Calculated properties

Compound, Space group, System, Theory, Remark, Result, measured
tantalum nitride, Fm-3m, keeping the ZrN lattice, PBE, -, density of states within about 0.2 eV of the Fermi level 0.460 states/eV per atom; mean Fermi velocity 8.752 10⁵ m/s; shear modulus (Hill average) 59.85 GPa; Young's modulus (Hill average) 161.9 GPa; elastic constant C11 351.6 GPa; elastic constant C12 99.63 GPa, unstrained TaN (hcp): Young's modulus 575.6 GPa
ordered In0.5Sc0.5N, P3m1, -, PBEsol, -, lowest optical phonon at the zone centre (negative if imaginary) 121.5 cm⁻¹; mean electronic relative permittivity 6.943, -
BaSrOSe, P4/mmm, at 2 gigapascals, HSE06, -, calculated smallest direct gap 2.892 eV, -
CaCdCl4, C2/m, -, PET-OMat-S+D3(BJ) (machine-learned potential), -, lowest optical phonon at the zone centre (negative if imaginary) 50.96 cm⁻¹, -
Rh6PbGe, P-6m2, -1.2% (0001) biaxial strain, PBE, -, "density of states within about 0.2 eV of the Fermi level 0.836 states/eV per atom; energy relative to the unstrained cell 4.825 meV/atom; mean in-plane stress, positive in tension -4.307 GPa", -
Zn3GeO4, Cm, -, rev-vdW-DF2, doubtful: it relaxed to a cell whose proportions differ from the given one's by over 8%, volume 12 Å³/atom, -
InSb, R-3m, on the lattice of AlSb, PBE, -, density of states within about 0.2 eV of the Fermi level 0.504 states/eV per atom; mean Fermi velocity 13.72 10⁵ m/s, -
PbIn2ZrO6, R32, at 1.5 gigapascals, PBE, -, volume 14 Å³/atom, -
HfSSe, -, 2D slab, WC, doubtful, electron affinity 4.9 eV, -
K3NbO8, I-42m, +1% (110) biaxial strain, PBEsol, -, volume 15 Å³/atom, -
ZrSi2-type hafnium disilicide, -, -, vdW-DF, -, energy of formation -0.4 eV/atom, -
CaF2-type nickel disilicide, -, -0.75% axial strain in the [110] direction, GFN1-xTB (tight binding), -, lowest optical phonon at the zone centre (negative if imaginary) 144.9 cm⁻¹, -